Task: estimate the SCAN0 result for tetragonal ordered In0.5Ga0.25Al0.25As in No. 115.
Answer: calculated direct band gap 1.933 eV

Task: estimate the PBEsol result for tetragonal MgIrZn2 in No. 119.
Answer: lowest ω_opt(Γ) (< 0 if imaginary) 116.2 1/cm

Q: What does PBEsol give for ScInO3 in P63/mmc?
A: The average volume per atom is 12.8 Å³/atom.

Task: estimate the HSE06+D3(BJ) result for orthorhombic ordered HfTe0.5Se0.5 in No. 74 (remark: doubtful: it relaxed to a cell whose proportions differ from the given one's by over 8%).
Answer: calculated band-gap energy 0.00 eV